Relaxed structures from a DFT study of Bi on Ga's site in GaAl3P4 (P-43m)

They can include metastable forms and reference structures, such as a clean host or a free molecule. Learned potentials proposed many of the starting structures, and made any amorphous part.

A periodic cell (Al18BiGa5P24, charge -1, net moment 1 μB), relaxed in HSE06:
48
Lattice="-5.4726 -5.4726 5.4726 -5.4726 5.4726 5.4726 -5.4726 0 -10.9453" pbc="T T T"
P -6.809 1.322 -6.869
Al -8.176 -2.68 -5.474
Ga -5.442 -0.004 -5.503
Al -8.151 2.671 -5.474
P -6.811 -1.335 -4.115
P -9.587 1.363 -4.119
P -9.452 -3.918 -3.976
Al -8.224 -0.004 -2.757
Al -2.761 0.028 -2.766
Al -10.949 -2.682 -2.704
Al -5.483 -2.739 -2.744
Al -10.94 2.67 -2.677
Al -5.482 2.733 -2.747
P -6.845 -4.089 -1.354
P -4.096 -1.376 -1.399
P -6.858 1.373 -1.399
P -9.562 4.091 -1.389
P -9.589 -1.329 -1.346
P -12.324 1.33 -1.322
Ga -5.478 -0.003 -0.066
Al -8.219 -2.722 -0.009
Ga -10.957 -0.006 0.046
Al -8.219 2.717 -0.008
P -9.593 -4.088 1.336
P -6.846 -1.327 1.323
P -4.111 1.332 1.306
P -12.339 -1.376 1.381
P -9.581 1.372 1.382
P -6.873 4.092 1.37
Al -5.486 -2.678 2.682
Al -13.676 0.029 2.745
Al -8.211 -0.003 2.737
Al -5.495 2.675 2.664
Al -2.797 -0.002 2.762
P -6.991 -3.909 3.949
P -3.884 3.844 3.866
P -4.134 -1.365 4.115
P -9.624 -1.334 4.094
P -6.85 1.364 4.1
Al -8.262 -2.678 5.456
Ga -10.995 -0.006 5.481
Ga -5.485 -0.016 5.464
Al -8.287 2.67 5.458
Bi -5.498 5.265 5.461
P -6.834 -1.366 6.816
P -9.63 1.32 6.849
P -7.09 3.831 7.079
Al -8.171 -0.001 8.169

A periodic cell (Al18BiGa5P24, charge -2), relaxed in HSE06 with forces of up to 0.11 eV/Å left:
48
Lattice="-5.4726 -5.4726 5.4726 -5.4726 5.4726 5.4726 -5.4726 0 -10.9453" pbc="T T T"
P -6.805 1.363 -6.836
Al -8.159 -2.621 -5.508
Ga -10.94 -0.01 -5.467
Ga -5.417 0.016 -5.497
Al -8.194 2.743 -5.467
Bi -10.573 5.044 -5.083
P -6.786 -1.31 -4.121
P -9.573 1.368 -4.113
P -9.374 -3.762 -3.909
Al -8.225 -0.014 -2.758
Al -13.644 0.05 -2.767
Al -5.488 -2.721 -2.726
Al -10.971 -2.625 -2.691
Al -2.698 0.104 -2.712
Al -10.926 2.747 -2.731
P -6.852 -4.096 -1.357
P -4.091 -1.342 -1.417
P -6.852 1.391 -1.412
P -9.546 4.103 -1.368
P -9.585 -1.31 -1.314
P -12.287 1.372 -1.329
Ga -5.463 0.024 -0.066
Al -8.188 -2.702 0.006
Al -8.205 2.733 0.007
Ga -10.955 0.015 0.061
P -9.554 -4.079 1.35
P -6.815 -1.308 1.339
P -4.104 1.371 1.292
P -12.312 -1.369 1.397
P -9.577 1.393 1.401
P -6.881 4.126 1.373
P -1.687 -1.634 1.611
Al -5.503 2.694 2.645
Al -10.911 -2.719 2.737
Al -5.523 -2.712 2.737
Al -13.713 0.024 2.702
Al -8.198 0.016 2.741
Al -2.783 0.054 2.757
P -6.842 -4.026 4.089
P -9.594 -1.314 4.118
P -4.13 -1.324 4.09
P -6.839 1.385 4.109
Al -8.195 -2.714 5.409
Al -8.303 2.69 5.443
Ga -10.986 0.022 5.491
P -6.853 -1.328 6.816
P -9.633 1.355 6.851
P -9.347 -1.619 9.271

A periodic cell (Al18BiGa5P24, charge +2), relaxed in DD-RSH-CAM:
48
Lattice="-5.4726 -5.4726 5.4726 -5.4726 5.4726 5.4726 -5.4726 0 -10.9453" pbc="T T T"
P -6.829 1.364 -6.846
Al -8.146 -2.681 -5.507
Ga -5.46 -0.006 -5.465
Al -8.152 2.693 -5.422
P -6.833 -1.358 -4.089
P -9.57 1.365 -4.104
P -9.454 -3.991 -3.99
Al -13.627 0.05 -2.789
Al -2.796 -0.045 -2.797
Al -10.971 -2.68 -2.681
Al -8.201 0.007 -2.732
Al -10.892 2.691 -2.687
Al -5.474 2.73 -2.732
P -6.835 -4.085 -1.368
P -9.555 -1.36 -1.365
P -4.115 -1.37 -1.377
P -12.308 1.361 -1.359
P -6.848 1.38 -1.378
P -9.567 4.102 -1.365
Al -8.208 -2.737 -0.003
Ga -10.919 -0.001 0.014
Ga -5.495 -0.001 -0.023
Al -8.207 2.726 -0.003
P -9.581 -4.085 1.362
P -12.299 -1.369 1.371
P -6.86 -1.359 1.359
P -9.567 1.38 1.372
P -4.109 1.36 1.353
P -6.846 4.104 1.358
P -1.489 -1.485 1.488
Al -5.445 -2.68 2.675
Al -8.215 0.007 2.726
Al -10.941 2.73 2.725
Al -5.524 2.691 2.681
Al -13.619 -0.044 2.79
Al -2.788 0.05 2.782
P -6.963 -3.99 3.984
P -9.582 -1.359 4.082
P -4.11 -1.378 4.108
P -6.846 1.365 4.098
Al -8.263 2.694 5.418
Al -8.27 -2.68 5.503
Ga -10.954 -0.005 5.457
Ga -5.47 0.013 5.468
Bi -5.471 5.469 5.468
P -6.832 -1.377 6.831
P -9.586 1.365 6.84
P -9.45 -1.487 9.451

A periodic cell (Al18BiGa5P24, charge +1, net moment 1 μB), relaxed in DD-RSH-CAM with forces of up to 0.15 eV/Å left:
48
Lattice="-5.4726 -5.4726 5.4726 -5.4726 5.4726 5.4726 -5.4726 0 -10.9453" pbc="T T T"
P -6.813 1.357 -6.857
P -9.578 -1.368 -6.835
Al -8.146 -2.678 -5.492
Ga -5.445 0.002 -5.483
Al -8.149 2.694 -5.453
P -12.292 -1.364 -4.12
P -6.814 -1.342 -4.098
P -9.566 1.375 -4.11
P -9.417 -3.952 -3.96
P -12.455 3.951 -3.956
Al -13.624 0.033 -2.777
Al -2.779 -0.014 -2.796
Al -10.95 -2.678 -2.692
Al -8.199 0.014 -2.743
Al -10.906 2.694 -2.689
P -6.825 -4.076 -1.357
P -4.092 -1.368 -1.384
P -9.557 -1.34 -1.361
P -6.837 1.384 -1.388
P -9.554 4.104 -1.373
P -12.301 1.357 -1.345
Al -8.2 -2.717 -0.004
Bi -16.41 -0.001 -0.004
Ga -10.919 0.005 0.027
Ga -5.474 0.005 -0.039
Al -8.198 2.73 -0.007
P -9.579 -4.078 1.344
P -6.841 -1.337 1.349
P -4.091 1.356 1.333
P -12.302 -1.37 1.369
P -9.559 1.386 1.377
P -6.842 4.103 1.361
Al -10.937 -2.731 2.734
Al -5.451 -2.677 2.681
Al -8.202 0.013 2.732
Al -10.934 2.741 2.728
Al -5.491 2.691 2.676
Al -13.617 -0.016 2.78
Al -2.774 0.032 2.769
P -6.981 -3.954 3.951
P -9.585 -1.343 4.089
P -6.836 1.377 4.098
Al -8.254 2.692 5.444
Al -8.249 -2.676 5.481
Ga -10.955 0.004 5.469
Ga -5.463 0.013 5.464
P -9.589 1.354 6.849
P -9.419 -1.52 9.417

A periodic cell (Al18BiGa5P24), relaxed in DD-RSH-CAM:
48
Lattice="-5.4726 -5.4726 5.4726 -5.4726 5.4726 5.4726 -5.4726 0 -10.9453" pbc="T T T"
P -6.828 1.328 -6.873
Al -8.17 -2.692 -5.481
Ga -5.458 -0.011 -5.507
Al -8.165 2.671 -5.475
P -6.819 -1.346 -4.112
P -9.581 1.361 -4.111
P -9.407 -3.93 -3.93
Al -8.218 -0.006 -2.752
Al -2.795 -0.004 -2.799
Al -10.956 -2.693 -2.699
Al -10.944 2.669 -2.689
Al -5.482 2.73 -2.747
P -4.1 -1.389 -1.395
P -9.584 -1.341 -1.354
P -6.856 1.369 -1.398
P -9.568 4.079 -1.384
P -6.835 -4.089 -1.345
P -12.325 1.332 -1.335
Ga -5.482 -0.009 -0.059
Al -8.218 -2.723 -0.009
Ga -10.952 -0.012 0.039
Al -8.219 2.712 -0.009
P -9.605 -4.091 1.323
P -6.851 -1.338 1.333
P -4.11 1.335 1.321
P -12.335 -1.388 1.377
P -9.581 1.369 1.381
P -6.87 4.079 1.366
Al -5.481 -2.692 2.678
Al -8.219 -0.006 2.732
Al -10.956 2.731 2.728
Al -5.491 2.674 2.675
Al -13.644 -0.006 2.779
Al -2.793 -0.009 2.757
P -7.038 -3.92 3.906
P -3.935 3.895 3.917
P -4.133 -1.379 4.113
P -9.62 -1.344 4.092
P -6.857 1.362 4.093
Al -8.271 -2.69 5.462
Ga -10.983 -0.011 5.485
Ga -5.484 -0.002 5.465
Al -8.272 2.67 5.46
Bi -5.49 5.457 5.462
P -6.835 -1.38 6.815
P -9.613 1.326 6.853
P -7.032 3.887 7.021
Al -8.173 -0.006 8.173

A periodic cell (Al18BiGa5P24, charge -1, net moment 1 μB), relaxed in DD-RSH-CAM:
48
Lattice="-5.4726 -5.4726 5.4726 -5.4726 5.4726 5.4726 -5.4726 0 -10.9453" pbc="T T T"
P -6.812 1.326 -6.871
Al -8.177 -2.681 -5.476
Ga -5.443 -0.006 -5.502
Al -8.151 2.672 -5.473
P -6.815 -1.339 -4.111
P -9.584 1.367 -4.116
P -9.453 -3.92 -3.978
Al -8.224 -0.003 -2.757
Al -2.761 0.028 -2.765
Al -10.951 -2.683 -2.704
Al -5.482 -2.741 -2.745
Al -10.939 2.672 -2.678
Al -5.483 2.732 -2.746
P -6.848 -4.086 -1.358
P -4.094 -1.379 -1.401
P -9.585 -1.333 -1.351
P -6.861 1.374 -1.4
P -9.559 4.089 -1.391
P -12.327 1.334 -1.326
Ga -5.478 -0.004 -0.064
Al -8.219 -2.724 -0.009
Ga -10.957 -0.007 0.044
Al -8.219 2.716 -0.008
P -9.591 -4.085 1.34
P -6.85 -1.331 1.328
P -4.108 1.336 1.31
P -12.342 -1.379 1.383
P -9.579 1.373 1.383
P -6.876 4.089 1.372
Al -5.485 -2.679 2.683
Al -13.676 0.028 2.745
Al -8.211 -0.002 2.737
Al -5.496 2.677 2.664
Al -2.797 -0.001 2.763
P -3.883 3.845 3.865
P -6.99 -3.91 3.951
P -4.132 -1.368 4.112
P -9.62 -1.338 4.09
P -6.853 1.369 4.097
Al -8.262 -2.678 5.457
Ga -10.994 -0.007 5.48
Ga -5.485 -0.014 5.464
Al -8.286 2.672 5.457
Bi -5.498 5.272 5.461
P -6.837 -1.369 6.819
P -9.627 1.324 6.852
P -7.091 3.832 7.079
Al -8.172 0 8.169

A periodic cell (Al18BiGa5P24, charge -2), relaxed in DD-RSH-CAM:
48
Lattice="-5.4726 -5.4726 5.4726 -5.4726 5.4726 5.4726 -5.4726 0 -10.9453" pbc="T T T"
P -6.807 1.362 -6.844
Al -8.156 -2.618 -5.507
Ga -10.942 -0.002 -5.469
Ga -5.416 0.022 -5.491
Al -8.192 2.738 -5.467
Bi -10.572 5.048 -5.085
P -6.787 -1.31 -4.114
P -9.57 1.371 -4.109
P -9.37 -3.755 -3.905
Al -8.219 -0.007 -2.757
Al -5.481 -2.721 -2.731
Al -10.968 -2.623 -2.685
Al -2.696 0.1 -2.713
Al -10.929 2.744 -2.731
P -6.847 -4.091 -1.362
P -4.086 -1.347 -1.418
P -6.85 1.389 -1.397
P -9.555 4.106 -1.374
P -9.575 -1.306 -1.319
P -12.299 1.372 -1.334
Ga -5.461 0.013 -0.056
Al -8.192 -2.707 0.001
Al -8.209 2.741 0.002
Ga -10.955 0.017 0.056
P -6.831 -1.317 1.344
P -4.098 1.376 1.293
P -9.551 -4.07 1.362
P -12.321 -1.365 1.393
P -9.57 1.396 1.397
P -6.879 4.119 1.375
P -1.691 -1.631 1.615
Al -5.498 2.694 2.646
Al -10.926 -2.719 2.736
Al -5.526 -2.713 2.738
Al -13.713 0.025 2.705
Al -8.204 0.017 2.741
Al -2.792 0.054 2.76
P -6.835 -4.037 4.098
P -9.593 -1.328 4.106
P -4.132 -1.331 4.092
P -6.845 1.392 4.102
Al -8.192 -2.713 5.409
Al -8.305 2.69 5.445
Ga -10.982 0.015 5.486
P -6.848 -1.335 6.818
P -9.637 1.359 6.853
Al -8.17 0.051 8.166
P -9.337 -1.618 9.267
